Computed values

Ir(CH$_{2}$CHCH)_ads on iridium (111) by RPBE//rev-vdW-DF2 (remark: the same calculation in rev-vdW-DF2 missed its lab check) → ΔE$_{f}$ (vs. Ir(s), CH$_{4}$(g), H$_{2}$(g)) 4.49 eV
OH-terminated amorphous InGaZnO$_{4}$ (6.9 OH nm⁻²), reaction Hf(NMe2)4 → Hf(NMe2)3* + NMe2* (Hf(NMe2)4 = tetrakis(dimethylamido)hafnium), 1.16 nm² cell by optB88-vdW//r2SCAN+rVV10 (remark: r2SCAN+rVV10 missed its lab check on barriers; crowded by its periodic images; one patch of a glass that a learned potential made; the saddle may be that of another motion; the slab has a lower form) → apparent barrier (transition state vs. separated reactants) -1.93 eV
Ru (0001), bare, reaction HfCpCl3 → C5H4Cl3Hf* + H* (by C-H scission; HfCpCl3 = trichloro(cyclopentadienyl)hafnium) at a full inhibitor layer of acetic acid (bound by AcOH → C2H3O2* + ½ H2; 7.6 per nm²), less one molecule per cell,, 1.57 nm² cell, gas at 10 Pa by transition-state theory on r2SCAN+rVV10 (remark: not checked against measurements; with estimated vibrations) → log10 of the pre-exponential factor for the reaction from the adsorbed state in s⁻¹ at 250 °C 12.0, log10 of the rate constant from the adsorbed state in s⁻¹ at 250 °C -0.3
Si(100)-(2×1), with one Cl on each dimer atom, etch step (*Si)2(*SiCl)SiCl → the surface without it + SiCl2(g) (SiCl2 leaving, with its neighbour's Cl), 1.18 nm² cell by HSE06-D3(BJ)//r2SCAN+rVV10 (remark: not checked against measurements; for the first to leave a perfect terrace) → reaction energy with the adsorbed products as the final state 4.98 eV
SiH$_{2}$Br$_{2}$ on Si-terminated Mo$_{3}$Si(110) by optB88-vdW//rev-vdW-DF2 (remark: the same calculation in rev-vdW-DF2 missed its lab check; some starts fell apart, so it may be short-lived) → adsorption energy E$_{ads}$ (negative = bound) -1.56 eV, formation energy referenced to gas-phase HBr, SiH$_{4}$ and H$_{2}$ -3.13 eV
one Au atom on free-standing single-layer trigonal-prismatic (1H) MoS$_{2}$ with one top-face S vacancy, at 4% biaxial tensile strain, where it lands from above, in a periodic sheet of 80 atoms by r2SCAN+rVV10 → E$_{HOMO}$ vs. vacuum level on the side with the atom -5.36 eV, ε$_{LUMO}$ relative to E$_{vac}$ on the atom's side -5.09 eV
Hf (P6$_{3}$/mmc), Co dissolved by RPBE on r2SCAN geometries (remark: the same calculation in r2SCAN missed its lab check on differences between solutes; this route is in doubt) → Q$_{vac}$ (equilibrium, from the most stable site) 2.85 eV
gas-phase reaction AlH2Et → AlHEt + H by ωB97M-V//PBE0-D3(BJ) (remark: not checked against measurements) → DH_298 (bond dissociation enthalpy) 360.0 kJ/mol, reaction Gibbs free energy at 298 K and 1 bar 326 kJ/mol, reaction Gibbs free energy at 500 K and 1 bar 302 kJ/mol, reaction Gibbs free energy at 700 K and 1 bar 278 kJ/mol
MgO (Fm-3m), vacancy of Mg, charge -1, spin 1/2, about C4v symmetry, nucleus: O with 5 Mg at 2.14 to 2.22 Å, with the most spin by r2SCAN on HSE06 geometries (remark: HSE06, which gave the structure, may spread the hole too far; in a test radical the isotropic part was over 25% off the all-electron value) → ¹⁷O hyperfine coupling (A$_{xx}$ + A$_{yy}$ + A$_{zz}$)/3 -74.0 MHz, ¹⁷O anisotropic HFCC A$_{aniso}$ (A∥ = A$_{iso}$ + 2A_aniso) -86.9 MHz
aqueous conversion of [Ru(OH)4(H2O)2]⁻ (octahedral, doublet) to [Ru(OH)4]⁻ (square planar, quartet), balanced by liquid water by LC-ωPBE-D3(BJ)/SMD//B3LYP-D4 with no outer waters (remark: not checked against measurements) → standard ΔG at 25 °C -20.5 kJ/mol
process HfF(g) + e⁻ → Hf(g) + F⁺(g) + 2e⁻ by CCSD(T)//ωB97X-D3(BJ) (remark: not checked against measurements; an atom's spin-orbit lowering may be too small) → 0 K thermochemical limit for the reaction 24.26 eV
single Cs adatom on a free-standing pristine 1H-MoSe$_{2}$ monolayer, at the transition state for passing through by r2SCAN+rVV10 → E$_{def}$ of the sheet 7.97 eV
fluorinated rutile SnO$_{2}$(110) (4.7 terminal F/nm², 4.7 bridging F/nm²) after replacement of 1.6 O/nm² with 2 F each, reaction O(surface) + F2(g) → 2 F(surface) + 1/2 O2(g), 1.29 nm² cell by rev-vdW-DF2//r2SCAN+rVV10 (remark: not checked against measurements; a rebuilt layer, which a real surface needn't reach; sensitive to the slab's thickness) → mean reaction energy between zero coverage and this coverage -2.97 eV
transition state of the gas-phase insertion WH2Cp2 + SiH2 → WH(SiH3)Cp2, singlet path by ωB97X-D3(BJ) → bond-breaking W···H distance 2.08 angstrom, breaking-bond W-H MBO 0.30, distance between the W and Si atoms of the bond being made 2.73 angstrom, Mayer bond index for the forming W-Si bond 0.70, distance between the Si and H atoms of the bond being made 1.59 angstrom, Mayer bond index for the forming Si-H bond 0.67
Ta(HBr)(NH)Br2 adsorbed on N-terminated ε-TaN(10-11) by RPBE//rev-vdW-DF2 (remark: the same calculation in rev-vdW-DF2 missed its lab check; some starts fell apart, so it may be short-lived) → formation energy w.r.t. Ta(s) + HBr(g) + NH$_{3}$(g) + H$_{2}$(g) -4.45 eV
V (Im$\bar{3}$m), O–vacancy complex, vacancies in equilibrium, under 1 bar of O2, if no compound forms by r2SCAN+rVV10 on rescaled r2SCAN geometries (remark: not checked against measurements; run without spin, though r2SCAN would give the crystal moments; beyond the dilute limit, so only a formal value) → base-10 logarithm of the solid solubility of oxygen at 100 °C in atoms per matrix atom 30.9, base-10 logarithm of the solid solubility of oxygen at 400 °C in atoms per matrix atom 15.4, base-10 logarithm of the solid solubility of oxygen at 800 °C in atoms per matrix atom 8.2
gas-phase dissociative ionization e⁻ + GaH2(NEtMe) → GaH2⁺ + NEtMe + 2 e⁻ by r2SCAN-D4//ωB97X-D3(BJ) (remark: not checked against measurements) → 0 K thermochemical limit for the reaction 10.35 eV
isolated neutral Y–Pd diatomic system, lowest electronic state found, the interaction energy over the bare nuclei's repulsion by scalar-relativistic r2SCAN (remark: not checked against measurements) → screening function φ(1.3 Å) 0.00219, screening function φ(1.4 Å) 0.00141, screening function φ(1.5 Å) 0.000853, screening function φ(1.6 Å) 0.000466, screening function φ(1.8 Å) 1.2e-05, screening function φ(2 Å) -0.000200
clean ($\bar{1}$11) face of HfO$_{2}$ in the monoclinic phase, surface Hf atom (bonded to 6 O, and to O of the adsorbate; 1.1 Å below the adsorbate-free surface's top heavy atom) beside intact adsorbed N2O, coverage 0.76 per nm² by HSE06 ΔSCF on r2SCAN+rVV10 geometries (remark: its lab check passed, but had no case like this; its calibration, in a metal, may not carry over; less sure for a transition metal in a compound) → Hf 4f7/2 binding energy (referenced to the vacuum level of the adsorbate-free surface, calibrated to one measured line) 21.87 eV
elementary step CNC(CH₃)NC* + * → CH₃CNC* + CN* on Rh(111) by harmonic transition-state theory on optB88-vdW//rev-vdW-DF2 (remark: the same calculation in rev-vdW-DF2 missed its lab check on barriers) → log10 of the forward rate constant in s⁻¹ at 200 °C -6.7, log10 of the forward rate constant in s⁻¹ at 300 °C -3.3, log10 of the forward rate constant in s⁻¹ at 400 °C -0.9, log10 of the reverse rate coefficient in s⁻¹ per surface site at 300 °C, for unit coverages of the reacting species 6.5
reaction cyclo[C(CH2CH3)(SiH2)CHCHCHCH]* → (EtCp)* + SiH2* on Ni/Si-terminated NiSi(010) (axes b < a < c) by r2SCAN+rVV10//rev-vdW-DF2 (remark: not checked against measurements) → energy change of the surface reaction, each species adsorbed on its own -0.64 eV
Cu (111), bare, reaction MoCl5 → MoCl4* + Cl* at a full inhibitor layer of butylphosphonic acid (bound by BuPO3H2 → PC4H10O3* + ½ H2; 5.4 per nm²), less one molecule per cell,, 1.48 nm² cell, gas at 10 Pa by transition-state theory on rev-vdW-DF2//r2SCAN+rVV10 (remark: not checked against measurements; each molecule is taken to wait as the bound ion; from a constrained structure, not a true saddle; the adsorbed precursor is ionized, so this holds only at about one per cell; the inhibitors move aside, over an unknown barrier; the product can fall back, so it assumes a further step that takes 1 s; the reference layer relaxed to a lower form; the top may be a constrained point on the way into the layer; with estimated vibrations) → base-10 logarithm of the per-site net rate in s⁻¹ at 250 °C, assuming no competing reactions -8.3, base-10 logarithm of the per-site net rate in s⁻¹ at 400 °C, assuming no competing reactions -9.4, base-10 logarithm of the per-site net rate in s⁻¹ at 550 °C, assuming no competing reactions -10.2
gas-phase ion-pair dissociation e⁻ + SiCl$_{2}$(C$_{2}$H$_{4}$) → SiCl(C$_{2}$H$_{4}$)⁺ (rearranged) + Cl⁻ + e⁻ by ωB97M-V//ωB97X-D3(BJ) (remark: not checked against measurements) → 0 K thermochemical limit for the reaction 8.05 eV
ZrRu2 (P63/mmc), r2SCAN structure by PBEsol → specific Sharvin conductance, (0001) plane 0.567 ×10¹⁵ S/m², specific Sharvin conductance, (10$\bar{1}$0) plane 0.457 ×10¹⁵ S/m², specific Sharvin conductance, (11$\bar{2}$0) plane 0.463 ×10¹⁵ S/m², specific Sharvin conductance, (10$\bar{1}$1) plane 0.508 ×10¹⁵ S/m²
amorphous indium gallium zinc oxide with an atomic ratio of In:Ga:Zn = 1:3:6, O atom (bonded to 1 Ga and 2 Zn; 3.08 Å from the defect) at an O vacancy (charge 0; the missing O was bonded to 1 Ga and 3 Zn; nearest metals Zn at 1.4 Å, Zn at 1.6 Å, Zn at 2.0 Å, Ga at 2.5 Å and Zn at 2.9 Å) by LAK on r2SCAN geometries (remark: such values missed their lab check; a learned potential made the glass) → ¹⁷O quadrupolar coupling constant C_Q 5.26 MHz
(110) surface of molybdenum with a 2×1 superstructure of oxygen in threefold hollows at half-monolayer coverage, Ta atom (in C8H24N4Ta; bonded to 4 N, and to 2 O of the surface) of reacted Ta(NMe2)5 (split into C8H24N4Ta (on Mo and O) and C2H6N (on Mo)), coverage 0.89 per nm² by r2SCAN on r2SCAN+rVV10 geometries (remark: other products may be lower) → atoms-in-molecules (AIM) charge on Ta in the ground state 2.60 e, q$_{Bader}$(Ta) with the core hole (hole charge included) 2.21 e, ΔN$_{Bader}$ of the adsorbate (core-hole state minus ground state, overestimates charge transfer) 0.98
aqueous species VO(OH)(H$_{2}$O)$_{4}$⁺, distorted octahedral, doublet by ωB97M-V/SMD//B3LYP-D4 with no outer waters → Wiberg bond index (WBI) of the V–oxo bond 2.03, V-OH bond order (Wiberg) 0.71, minimum vanadium–water Wiberg bond index 0.14, greatest V–O$_{w}$ Wiberg index among the water ligands 0.32
bare amorphous Al2O3, surface Al atom (bonded to 4 O; 2.4 Å below the adsorbate-free surface's top heavy atom) beside reacted HfCl4 (split into Cl3Hf (on Al and O) and Cl (on Al)), coverage 0.90 per nm² by HSE06 ΔSCF on r2SCAN+rVV10 geometries (remark: its lab check passed, but had no case like this; one small patch, and a learned potential made the glass; other products may be lower) → ΔBE(Al 2p3/2) vs. the substrate peak 0.44 eV
hydroxylated ($\bar{1}$11) surface of monoclinic ZrO$_{2}$, with 4.5 bridging OH groups per nm², tetrakis(dimethylamido)hafnium adsorbed on a full inhibitor layer of ethanol (bound by EtOH + OH* → C2H5O* + H2O; 4.5 per nm²), less one molecule per cell,, 1.33 nm² cell by transition-state theory on optB88-vdW//r2SCAN+rVV10 (remark: not checked against measurements; with estimated vibrations) → Arrhenius E$_{des}$ for intact molecular desorption at 250 °C 1.22 eV, log10 of the molecular desorption rate constant in s⁻¹ at 150 °C 8.1, log10 of the molecular desorption rate constant in s⁻¹ at 250 °C 10.9, log10 of the molecular desorption rate constant in s⁻¹ at 350 °C 12.8
bare W(110) against amorphous Si$_{3}$N$_{4}$ having 4.3 NH$_{2}$ and 4.3 NH sites per nm², initial uptake of MoCl5 after the inhibitor 1,3-diisopropylimidazol-2-ylidene (100 Pa; a full layer wherever it stays), precursor at 10 Pa by transition-state theory on rev-vdW-DF2//r2SCAN+rVV10 (no better than guessing on published processes) (remark: this method missed its lab check on sticking probabilities; first steps on ideal surfaces, not a film's selectivity; one patch of a glass that a learned potential made; the limits are for a further step that takes 1 s or no time; the slab has a lower form; this approach missed its lab check on selectivity; uptake on Si3N4 may be too high; uptake on W(110) may be too high) → lower limit of log_10[R$_{uptake}$(W(110))/R$_{uptake}$(Si$_{3}$N$_{4}$)] at 550 °C 0.4, maximum log10 ratio of uptake rates, W(110) over Si$_{3}$N$_{4}$, at 550 °C (upper bound) 1.4
YPd$_{2}$Ge (Pnma), r2SCAN structure, axes c < b < a by r²SCAN → specific Sharvin conductance, (111) plane 0.223 ×10¹⁵ S/m²
layered hexagonal polymorph of GaN with its layers kept planar, clamped to the wurtzite phase's (0001) plane at +2% biaxial strain by RPA@r2SCAN on r2SCAN+rVV10 geometries (remark: not checked against measurements) → film energy relative to the wurtzite-type film 494.3 meV per formula unit